According to RPBE//r²SCAN+rVV10, the ligand transfer O* + Hacnac → O-H* + acnac* (acnac = 4-iminopent-2-en-2-olate), which hands acnac to a top Ga atom (originally bonded to 3 O) on β-Ga2O3 (010), clean surface (cell area 1.37 nm²) (remark: not checked against measurements; the surface is metastable, as it has a lower form) has an E_ads before reaction (negative = bound) of -0.88 eV, a ΔE_rxn (separated reactants → product) of -1.43 eV and an E_product − E_reactants, with the surface in its lowest-energy form found of -2.35 eV.
According to rev-vdW-DF2//r²SCAN+rVV10, the reaction O-Ni(C5H5)* + N2H4 → O-Ni(NHNH2)* + CpH (co-reactant's ligand exchange; following O-H* + NiCp2 → O-Ni(C5H5)* + CpH; the grafted Ni is bonded to one O of the surface) on α-cristobalite SiO2(101) surface with a single-silanol density of 4.9 nm⁻² (surface supercell of 1.63 nm²) (remark: not checked against measurements) has an E_ads before reaction (negative = bound) of -1.05 eV, a reaction energy from separated reactants to separated products of 0.61 eV, an energy change from separated reactants to products still adsorbed on the surface of 0.51 eV and an energy required to desorb the gaseous product of 0.09 eV.
At the ωB97M-V//r²SCAN+rVV10 level, the reaction AsH3(g) → AsH2* + H* (dissociative adsorption; AsH2 goes to the In atom and H to the Sb atom) at two bonded surface atoms (bare In and bare Sb) on adsorbate-free InSb(110) (surface supercell of 1.80 nm²) (remark: not checked against measurements) shows an E_ads before reaction (negative = bound) of -0.59 eV, a reaction energy ΔE, separated reactants → product of -0.23 eV and an E(product, best site found) − E(separated reactants) of -0.54 eV.
According to r²SCAN+rVV10, the etch step (*Ge)GeBr3 + HCl(g) → *GeH + GeBr3Cl(g) (HCl breaking the last Ge-Ge back bond; once the site has reacted with 2 Br2) on dimerized Ge(100)-(2×1) with one terminal Ge-Br bond per dimer atom (in-plane cell area of 1.28 nm²) (remark: not checked against measurements; includes the strain of a crowded layer) has an adsorption energy E_ads before reaction (negative = exothermic) of -0.19 eV.
At the RPBE//r²SCAN+rVV10 level, the reaction WF6 → WF5* + F* (dissociative adsorption) on monolayer MoS2, with one top S in 16 missing (surface supercell of 1.40 nm²) (remark: not checked against measurements) shows an E_ads before reaction (negative = bound) of 0.20 eV and a reaction energy ΔE, separated reactants → product of 1.69 eV.
At the HSE06-D3(BJ)//r²SCAN+rVV10 level, the reaction O-H* + Sn(NMe2)4 → O-Sn(NMe2)3* + HNMe2 (first ligand exchange) on Si(100)-(2×1), with one OH and one H on each dimer, and every OH on the same side of the row (1.18 nm² cell) (remark: not checked against measurements) shows an E_ads before reaction (negative = bound) of -1.28 eV, a reaction energy from separated reactants to separated products of -1.41 eV, an energy change from separated reactants to products still adsorbed on the surface of -1.84 eV and an energy required to desorb the gaseous product of 0.44 eV.
According to HSE06-D3(BJ)//r²SCAN+rVV10, the ligand transfer F* + CH3OH → OCH3* + HF, which hands OCH3 to a top Zr atom (originally bonded to 6 F) on ZrF4(100) in the β phase (cell area 1.54 nm²) (remark: not checked against measurements) has an E_ads before reaction (negative = bound) of -1.42 eV, a reaction energy from the separated reactants to the separated products of -0.11 eV, a reaction energy with products still adsorbed, relative to the separated reactants of -0.33 eV and an E_des(product) of 0.22 eV.
According to r²SCAN+rVV10, the ligand transfer F* + BCl3 → Cl* + BFCl2, which hands Cl to a top In atom (originally bonded to 6 F; already with 2 Cl in place of as many F) on InF3(01-12) (1.17 nm² cell) (remark: not checked against measurements) has an E_ads before reaction (negative = bound) of -1.55 eV.
According to RPBE//r²SCAN+rVV10, the reaction Zn(CH3)2(g) → ZnCH3* + CH3* (dissociative adsorption) at two atoms of one trimer (bare As and bare As) on GaAs (111)B (clean, 2x2 reconstruction) (surface supercell of 1.66 nm²) (remark: not checked against measurements) has an E_ads before reaction (negative = bound) of 0.50 eV and a reaction energy ΔE, separated reactants → product of 0.13 eV.
According to RPBE//r²SCAN+rVV10, the reaction O-Ti(NEtMe)3* + H2O → O-Ti(NEtMe)2(OH)* + HNEtMe (co-reactant's ligand exchange; following O-H* + Ti(NEtMe)4 → O-Ti(NEtMe)3* + HNEtMe; the grafted Ti is bonded to one O of the surface) on hydroxylated (001) surface of anatase TiO2, bearing 4.7 terminal OH groups per square nanometre (surface supercell of 1.28 nm²) (remark: not checked against measurements; the starting surface has a lower form) has an E_ads before reaction (negative = bound) of 0.21 eV, a reaction energy from separated reactants to separated products of -1.03 eV, an energy change from separated reactants to products still adsorbed on the surface of -0.26 eV and an energy required to desorb the gaseous product of -0.76 eV.
According to ωB97M-V//r²SCAN+rVV10, the ligand transfer F* + HCOOH → HCOO* + HF, which hands HCOO to a top Al atom (originally bonded to 2 O and 2 F) on surface-fluorinated α-Al2O3(0001), 10.2 F nm⁻² (cell area 1.37 nm²) (remark: not checked against measurements; the starting site has a lower form) has an E_ads before reaction (negative = bound) of -1.70 eV, a reaction energy from the separated reactants to the separated products of -0.41 eV, a reaction energy with products still adsorbed, relative to the separated reactants of -1.33 eV and an E_des(product) of 0.92 eV.
According to HSE06-D3(BJ)//r²SCAN+rVV10 with a CCSD(T) cluster correction, the etch step Cl(g) → Cl (on the site's own Si), with the surface's Ge-Si parted (the first reaction of Cl• near the Si-Si back bond of (*Ge)(*Si)SiCl2; once the site has reacted with 1 Cl2) on Si0.5Ge0.5(100)(2×1) with one Cl per dimer atom (cell area 1.22 nm²) (remark: not checked against measurements; includes the strain of a crowded layer; one random arrangement of the alloy; without the halogen atom's spin-orbit coupling) has an E_ads before reaction (negative = bound) of -0.20 eV and a ΔE_rxn (separated reactants → product) of -2.21 eV.